Computed values

With optB88-vdW//rev-vdW-DF2, we obtain for Al(CH3CH(CH2)CH3)3 adsorbed on Al/Sc-terminated Al3Sc(111) precovered with 6.9 Cl per nm² (2.03 nm² cell) (remark: the same calculation in rev-vdW-DF2 missed its lab check on clean surfaces; it binds differently on the clean surface) a change in adsorbate binding energy from the clean surface (positive = weakened, negative = strengthened) of 0.48 eV.

With r²SCAN+rVV10, we obtain for layered hexagonal (held flat) AlN with Ca on 16.7% of the cation sites and Zr on 16.7% of the cation sites (clamped to the wurtzite phase's (0001) plane at +3% biaxial strain, one quasi-random Al32Ca8Zr8N48 cell) an effective coordination number of N of 3.7 and an average length of bonds to N of 1.975 Å.

With RPBE ΔSCF on r²SCAN+rVV10 geometries, we obtain for an O atom (in OS; bonded to S) of reacted SOCl2 (split into ClOS (on Ir and O) and Cl (on Ir)) on Ir(111) surface with a 1/4 ML (2×2) oxygen overlayer in fcc hollow sites (areal coverage of 0.98 per square nanometer) (remark: not checked against measurements; other products may be lower) a ΔBE(O 1s) vs. O bonded to S in SOCl2(g) (adsorbate-free surface work function Φ added) of -2.84 eV.

With r²SCAN+rVV10, we obtain for a surface W atom (bonded to 10 W, and to Cl of the adsorbate; 0.1 Å above the adsorbate-free surface's top heavy atom; one of 4 alike) beside intact adsorbed TaCl5 on clean W(110) (areal coverage of 0.88 per square nanometer) (remark: partly dissociated, with a bond stretched by over 18%; at best metastable, as a reacted form is lower) a lower end of the W–W bond-length range of 2.70 Å, a longest W-W bond distance of 3.20 Å and a d(W–Cl_ads) of 2.57 Å.

Calculations on yttrium diffusing by the vacancy mechanism in hexagonal Ru [P6_3/mmc] (Ru-site substitutional–vacancy pair, vacancy also on the Ru site) with r2SCAN yield an yttrium Bader net charge in the minimum-energy state of 1.51 e, a μ(Y) in the lowest-energy state of 0 μB, a defect relaxation volume in the ground state of 5.1 Å^3 and a nearest yttrium-ruthenium separation in the lowest-energy state of 2.61 Å.

With r²SCAN-D4/SMD//B3LYP-D4 with no outer waters, we obtain for the aqueous conversion of [Zr(C6H10NO4)(OH)(H2O)2] (capped octahedral, singlet, ligand bound by 2 alcohol O, 1 amine N and 1 carboxyl O) to [Zr(C6H10NO4)(OH)(H2O)] (octahedral, singlet, ligand bound by 2 alcohol O, 1 amine N and 1 carboxyl O) (balanced by liquid water; ligand, in any protonation state: bicinate) (remark: not checked against measurements) a standard free energy change ΔG° at 25 °C of -0.5 kJ mol⁻¹.

Calculations on an unsupported 6-cation-layer HfO2 (100) slab cleaved from the cubic Fm-3m phase (2 H2O adsorbed on each surface per 25 Å² cell) with one-shot HSE06 on r²SCAN+rVV10 orbitals and geometries (remark: not checked against measurements; the lowest empty level may be a vacuum state; the film left that phase as it relaxed, and what it became depends on the search; sensitive to the arrangement of H; the k-mesh can miss a band edge) yield an electron affinity of the surface with the higher vacuum level of 1.78 eV, an electron affinity (EA) on the lower-vacuum-level side of 0.56 eV and a calculated energy gap (counting any surface states) of 5.59 eV.

Calculations on interstitial O near the interface of amorphous ZrO2 on amorphous Al2O3 (4.9 Å into the amorphous Al2O3 from interface 1, bonded to 2 Al + 1 O at charge +2, bonded to 4 Al at charge -2) with r2SCAN (remark: one site in one model; includes a wider rearrangement of the stack; not converged with the cell's size; the same calculation in HSE06 missed its lab check) yield a disproportionation energy U_eff for 2 D^q → D^(q+1) + D^(q−1), q = 0 of 1.11 eV and a disproportionation energy U_eff for 2 D^q → D^(q+1) + D^(q−1), q = -1 of -0.14 eV.

Calculations on an In atom (bonded to 6 O; to 5 O without the defect; 3.15 Å from the defect) at an O vacancy with one H 3.6 Å away (charge -1; as H on metal; the missing O was bonded to 3 In; the metals nearest to the vacant site are Ga at 1.7 Å, In at 1.7 Å, In at 2.3 Å, In at 3.1 Å and In at 3.1 Å) in amorphous indium gallium zinc oxide with an atomic ratio of In:Ga:Zn = 3:1:1 with r2SCAN (remark: not checked against measurements; a learned potential made the glass; it may ionize in a larger cell; metals trap two of the electrons, and in HSE06 such forms are almost never as stable as charge +1; without the cell's charged background, about 0.2 eV higher per unit of positive charge; with the core hole its sign may differ) yield an initial-state In 1s core-level shift (CLS) from the mean In binding energy in the defect-free film of -0.21 eV and a ΔEB(In 1s, initial state) with respect to the same site in the defect-free cell of -0.28 eV.

With r²SCAN on r²SCAN+rVV10 geometries, we obtain for a surface O atom (bonded to Si, and to Sb of the adsorbate; 0.4 Å below the adsorbate-free surface's top heavy atom; one of 2 alike) beside the adsorbed product of the step O-H* + O-SbCl2* → (O)2SbCl* + HCl (earlier: SbCl3 binds at O-H and loses Cl as HCl) on amorphous SiO2 with 4.1 OH groups/nm² (areal coverage of 0.69 per square nanometer) (remark: one small patch, and a learned potential made the glass; the surface is metastable, as it has a lower form; the product may have lower forms) a ground-state q_Bader(O) of -1.45 e and a max–min spread in initial-state O 1s chemical shifts among like atoms of 0.09 eV.

Calculations on substitutional Rh at a site 4.1 Å below the Cu(111) surface with rev-vdW-DF2 (remark: this method missed its lab check on pure metals) yield a reaction energy ΔE for host + Rh(s) → Rh-substituted host + Cu(s) of -0.06 eV.

With r²SCAN+rVV10, we obtain for a free-standing ZrO2 slab (parent phase: tetragonal P42/nmc, orientation: (112), cation layers: 8) (hkl in the 3.6 × 3.6 × 5.2 Å cell setting, 3 HF/37 Å² adsorbed on each face) (remark: not checked against measurements; the bare film is only metastable; it may have no barrier to the lower form; only metastable) an E_ads per HF on the clean slab (negative if exothermic) of -2.201 eV.

Calculations on an isolated Zn adatom at the A-type step (square microfacet) of Hf(0001) with transition-state theory on r²SCAN+rVV10 with PBEsol's prefactor (remark: this method missed its lab check on barriers; the program warned about an electronic state; the slab's magnetism may be an artefact) yield a step-down hop rate per path at 25 °C of 53 s⁻¹, a step-down hop rate per path at 100 °C of 7300 s⁻¹, a step-down hop rate per path at 250 °C of 2e+06 s⁻¹ and a step-down hop rate per path at 400 °C of 4.5e+07 s⁻¹.

With r2SCAN, we obtain for a freestanding [001]-oriented nanowire, 0.93 nm in diameter, of orthorhombic PdSi [Pnma] (28 atoms per unit cell, composition Pd14Si14, T = 300 K, transport along the wire axis, projected onto atomic spheres) (remark: partly reconstructed from the ideal cut) a ballistic conductance projected onto the under-coordinated atoms, normalised to the total of 81.0 %.

Calculations on interstitial gallium in zincblende GaP (net magnetization 0 μB (q = +1), 1 μB (q = 0)) with HSE06 (remark: one charge is never the lowest (negative U); one vibration describes it poorly; such values missed their lab check) yield a S (q = +1, from the q = 0 geometry) of 54, an effective vibrational energy ħΩ of the charge +1 state along the +1/0 configuration coordinate of 19 meV, an effective vibrational energy ħΩ of the charge 0 state along the +1/0 configuration coordinate of 11 meV and a free-to-bound emission linewidth at 0 K (hole capture in charge state 0) of 0.13 eV.

With optB88-vdW//rev-vdW-DF2, we obtain for H2 adsorbed on Si-terminated IrSi(011) (axes b < a < c) carrying 15.3 preadsorbed Si per nm² (surface cell area 1.57 nm²) (remark: the same calculation in rev-vdW-DF2 missed its lab check on clean surfaces; a stray imaginary mode, so a lower structure may lie near; the layer is metastable) an adsorption energy E_ads (negative = bound) of -0.09 eV and a change in adsorbate binding energy from the clean surface (positive = weakened, negative = strengthened) of -0.03 eV.

With HSE06, we obtain for C on Al's site next to Zn on Al's site in alpha-Al2O3 [R-3c] (charge +2, spin 1, about C1 symmetry, nucleus: Zn with 5 O at 1.92 to 2.12 Å, part of the defect, 1.96 Å from the atom with the most spin) (remark: the isotropic part lacks core polarization) a ⁶⁷Zn Fermi contact parameter a of -8.72 MHz and a ⁶⁷Zn dipolar hyperfine coupling T (A∥ = a_iso + 2T) of 1.71 MHz.

With r2SCAN, we obtain for a near-interface Si vacancy in an a-SiO2/a-InGaZnO4 stack (1.8 Å into the a-SiO2 from interface 1) (remark: one site in one model; a metastable level in HSE06; the defect moves or rebonds away from this site; includes a wider rearrangement of the stack; an unsure charge correction; the same calculation in HSE06 missed its lab check) a trap energy ET − EV for the -3/-4 transition, with respect to the a-InGaZnO4 valence band of 0.34 eV.

Calculations on the reaction Se-Se + H2S → Se-SH + H-Se of one molecule with one Se-Se bond in amorphous GeSe2 (at one 2.35 Å bond picked as typical, with the attacked Se bonded to 1 Se and 1 Ge, and the leaving Se to 1 Se and 1 Ge at an angle of 94° to the bond) with PBE0-D3(BJ) on r²SCAN+rVV10 geometries (remark: not checked against measurements; a learned potential made the glass) yield a pre-reactive complex energy relative to the separated reactants (free molecule and empty glass) of -0.46 eV.

With HSE06-D3(BJ)//r²SCAN+rVV10 with a ωB97M-V cluster correction, we obtain for the reaction Si3H8(g) → Si2H5* + SiH3* (dissociative adsorption) at the two atoms of one dimer (bare Ge and bare Ge) on otherwise Cl-passivated Ge(001)-2×1 surface (2.56 nm² surface cell) (remark: r2SCAN+rVV10 missed its lab check on barriers; one fragment hasn't reached its own site) an activation energy with respect to the adsorbed reactant of 0.44 eV, a TS energy vs. separated reactants of -0.72 eV and a ΔE‡_overall, largest rise from any state to a subsequent one of 0.44 eV.

With HSE06 on r²SCAN geometries, we obtain for an O atom (bonded to 4 In at 2.17 to 2.32 Å) in amorphous-phase In2O3 (defect-free, melt-quenched sample 5) (remark: such values missed their lab check; a learned potential made the glass) a ¹⁷O C_Q of 1.95 MHz.

Calculations on an ordered monolayer of C6H6O (R-OH → RO* + ½ H2, R = phenyl) on clean Al(111) (3.63 molecules/nm², 1 per cell) with rev-vdW-DF2 (remark: this kind of calculation missed its lab check) yield a monolayer height, measured from the uncoated surface's highest atom to the molecules' highest atom with H omitted of 4.9 Å.

Calculations on (Be, Zr)-codoped w-GaN with Be on 25% and Zr on 25% of cation sites (fully relaxed, single Ga24Be12Zr12N48 SQS) with r²SCAN+rVV10 (remark: not checked against measurements) yield a static dielectric constant in the c-plane, strain-clamped of 12.81 and an ε∥(0) for E ∥ c at fixed strain of 19.20.

Calculations on a defect pair of silicon at the hafnium position and tantalum at the hafnium position in HfZrO4 [Pc] (polar orthorhombic phase, Hf and Zr in alternate (001) planes, charge 0, spin 1/2, about C1 symmetry, nucleus: Ta with 7 O at 1.95 to 2.39 Å, part of the defect and with the most spin) with r²SCAN on HSE06 geometries (remark: transition-metal guests' couplings missed their lab check; this charge is never the stable one; the orbital term is left out, and may be large; the isotropic part lacks core polarization; in a test radical the isotropic part was over 25% off the all-electron value) yield a ¹⁸¹Ta anisotropic hyperfine parameter b (A∥ = a + 2b) of -59.0 MHz.